Computed values

formula	system	functional	remark	result
interstitial H in amorphous InGaZnO4 (cooled at 270 K/ps)	mean over O sites bonded to 3 Ga	r2SCAN	a learned potential made the glass; not checked against measurements	energy relative to the mean O site, charge state +1 0.19 eV
amorphous SiO2 with 4.1 OH per nm²	C atom (in CH3; bonded to 3 H, and to Si of the surface) of reacted AlMe2(OiPr) (split into C4H10AlO (on O) and CH3 (on Si)), coverage 0.69 per nm²	PBEsol ΔSCF on r2SCAN+rVV10 geometries	its lab check passed, but had no case like this; one small patch, and a learned potential made the glass; the surface is metastable, as it has a lower form; other products may be lower	carbon 1s ionisation energy referred to the adsorbate-free surface's vacuum level after calibration against a single measured line 290.12 eV